Simulation summary

crystal; system; functional; remark; log10 of the rate constant of the reaction from the adsorbed state in s⁻¹ (400 °C)
a-SiO2 (4.1 OH/nm²); "reaction O-[C2H6ClSi]* + MoCl5 → O-MoCl4* + [C2H6ClSi]Cl at a full inhibitor layer of dichlorodimethylsilane (bound by SiMe2Cl2 + H* → SiC2H6Cl* + HCl; 2.8 per nm²), less one molecule per cell,, 10 Pa gas pressure, 1.45 nm² cell"; transition-state theory on HSE06-D3(BJ)//r2SCAN+rVV10; "not checked against measurements; from a constrained structure, not a true saddle; one patch of a glass that a learned potential made; the slab has a lower form; the true top may be higher; with estimated vibrations"; 2.3